Calculated properties

Crystal; System; Theory; Remark; Vertical charge transition level above the Si0.5Ge0.5 VBM (charge -1 → -2) [eV]; Reorganization energy in the final charge state, q = -1 → -2 [eV]; Vertical charge transition level above the Si0.5Ge0.5 VBM (charge -2 → -1) [eV]; Reorganization energy in the final charge state, q = -2 → -1 [eV]; ΔQ (-1/-2) [amu^½ Å]
near-interface V_Ge in a SiO2/Si0.5Ge0.5(001) stack (Si0.5Ge0.5 strained to the Si lattice); distance into Si0.5Ge0.5 from interface 2: 9.1 Å, first coordination shell of 2 Ge and 2 Si; hybrid DFT (HSE06); "one site in one model; a nearby site is lower; a lower state of another sort isn't counted; not converged with the cell's size; this method missed its lab check; includes rebonding"; 0.70; 0.19; 0.14; 0.36; 9.4